Simulation summary

compound & symmetry & system & functional & remark & result \\
\hline
Sc2O2ClBr & - & sheet & HSEsol & - & computed largest eigenvalue gap in the neighborhood of the Fermi level 4.750 eV; computed energy gap between occupied and unoccupied states 4.750 eV \\
Ca2SOCl2 & C2 & - & HSE06+D3 & - & crystal density 2.385 g/cc; average nearest-neighbor distance 2.230 Å; average nearest-neighbor distance for oxygen atoms 1.663 Å; average nearest-neighbor distance for sulfur atoms 1.663 Å \\
Mg$_2$Fe$_3$P & R$\bar{3}$m & - & hybrid DFT (HSE06) & not the ground state & maximum site-projected spin moment 2.756 μ_B \\
Sn$_3$Si$_7$ & Imm2 & - & r2SCAN+SOC & - & average DOS within approximately ±0.4 eV of the Fermi level 0.083 states/eV per atom \\
RuCu$_3$Al$_8$ & Pm$\bar{3}$m & V$_\text{Al}^{0}$ center, 24 atoms per supercell & hybrid DFT (HSE06) & - & average DOS within approximately ±0.4 eV of the Fermi level 0.350 states/eV per atom \\
(11$\bar{2}$0) VMo$_2$C$_2$ surface & R$\bar{3}$m & 10.3 Å thick layer & r2SCAN+SOC & doubtful: it includes the strain energy of another functional's geometry & surface energy σ 3.02 J/m2 \\
rhombohedral Bi$_2$Se$_3$ & R$\bar{3}$m & C$_\text{Se}$ center (3-fold site), 8.33% C substitution & rVV10 & doubtful: the moment doesn't fit the electron count, so bands are partly filled on this k-mesh & total spin moment m$_s$ of the cell 1.333 μ_B; maximum site-projected spin moment 0.599 μ_B \\
Ba2TaRuO6 & P4/mmm & P substituting for O (next to 2 Ta), 1 in 24 & optB86b-vdW & doubtful: it includes the strain energy of another functional's geometry & substitution energy E$_{sub}$ 8.07 eV \\
(100) Ag$_2$AlBSe$_4$ surface & I$\bar{4}$ & 8.6 Å thick layer & DFT (PBEsol) & - & EA 4.45 eV \\
(100) La$_2$AgSn$_2$ surface & P4/mbm & 15.2 Å thick layer & rMS-RPBEl & - & work function Φ 2.59 eV \\
BaAuIn$_3$ & I4mm & - & hybrid DFT (HSE06) & - & average DOS within approximately ±0.2 eV of the Fermi level 0.350 states/eV per atom \\
BeTe & F-43m & Rh substituting for Be, 1 in 27 & DD-r2SCANH & - & computed energy gap between occupied and unoccupied states 1.256 eV; total spin moment m$_s$ of the cell 3 μ_B; maximum site-projected spin moment 1.459 μ_B \\
Ag$_4$Hg$_2$Sn$_2$SOTe$_6$ & Cm & - & DFT (r2SCAN) & - & enthalpy of mixing ΔH$_{mix}$ from the Cm end members Ag$_2$HgSnSTe$_3$ and Ag$_2$HgSnOTe$_3$ 1.656 meV/atom \\
V$_2$Pd & Fd$\bar{3}$m & v$_\text{V}^{0}$ center, 24 atoms per supercell & HSEsol & doubtful: the average over energy may be far from the value at the Fermi level itself, and can even change the other way & average DOS within approximately ±0.4 eV of the Fermi level 0.661 states/eV per atom \\
Pd$_5$ZnSe & P4/mmm & S$_\text{Se}$ center, 1-in-4 replacement & hybrid DFT (HSE06) & - & substitution energy E$_{sub}$ 0.14 eV \\
Zn$_8$S$_3$Se$_3$Te$_2$ & P3m1 & V$_\text{Zn}^{0}$ center (site 4 of 8), 48 atoms per supercell & RS-DDH & - & computed energy gap between occupied and unoccupied states 0.000 eV; maximum site-projected spin moment 0.104 μ_B \\